## LiO2Cl (space group P4_2/ncm), freestanding sheet, 1 layer
r2SCAN+D3(BJ) results
ionization potential (IP): 5.44 eV

## La3AuGa3Ge2 (space group P31m), mercury atom occupying a gold lattice site, 1 in 6
r2SCAN results
D(E) averaged from about 0.4 eV below to about 0.4 eV above EF: 0.456 states/eV per atom

## AlP3(11-20) (space group R-3m), 10.6 Å film
PET-OMAD-S (machine-learned potential) results
surface energy per unit area: 0.79 J/m^2

## BeCdZn2S4 (space group Cm), neutral sulfur vacancy defect (site 5 of 8), 32-atom cell
r2SCAN results
average outward relaxation of the first-neighbor shell around the defect: -0.260 Å
maximum host-atom displacement: 0.762 Å

## Sr5CaHfO8 (space group Immm)
MACE-MPA-0 (machine-learned potential) results
S-wave velocity of the polycrystalline material: 3.306 km s⁻¹
θD from the mean sound velocity: 422.2 K

## β-bismuth niobate, indium atom occupying a bismuth lattice site (7-fold site), 1 in 4
AM05 results
remark: doubtful: it includes the strain energy of another functional's geometry
ΔE_sub: -0.32 eV

## Sr2OTe (space group Cmcm), antimony atom occupying a tellurium lattice site, 1 in 8
HISS results
calculated gap between the highest occupied and lowest unoccupied levels: 1.173 eV
total magnetization of the cell: 1 Bohr magnetons
highest spin moment of any atom: 0.570 Bohr magnetons

## pyrite-type GeN2 (space group Pa-3), Br substituting for Ge, 1 in 8
r2SCAN results
a-axis length: 4.768 Å
⟨dNN⟩ (dopant site, 6-fold coordination): 2.224 Å
change in average atomic volume: 5.518 %

## trigonal silver fulminate (AgNCO) (space group R-3)
GAM results
calculated largest gap near EF: 3.297 eV
calculated gap between the highest occupied and lowest unoccupied levels: 3.297 eV

## LuScS2Br2, neutral lutetium vacancy defect in a sheet, 36-atom cell
HISS results
remark: doubtful
total magnetization of the cell: 3 Bohr magnetons

## CdGeO3 (space group C2/c)
HSE06 results
formation energy per atom: -1.51 eV/atom

## Ag2HgGeS2Se2 (space group Fmm2), (110) surface, 11.5 Å film
PBEsol results
ionization potential (IP): 5.90 eV

## Ge3Sb2Se2Te4 (space group Cm), neutral tellurium vacancy defect (site 2 of 4), 33-atom cell, from the pure elements
rVV10 results
remark: doubtful: it relaxed to a cell whose proportions differ from the given one's by over 8%
formation energy E_f: 1.32 eV

## LaPt4Zn2Al(10-10) (space group R-3m), 6.2 Å film
r2SCAN results
surface energy per unit area: 1.49 J/m^2

## chromium(II) bromide (space group P4_2/mnm)
r2SCAN results
cell volume per atom: 28.3 Å3/atom

## Tl2SnTe5 (space group Fmmm), Bi substituting for Te (site 2 of 4), 1 in 20
PBEsol results
remark: doubtful: the k-mesh, or the interpolation on it, may be too coarse
a-axis length: 11.62 Å
cell length b: 11.70 Å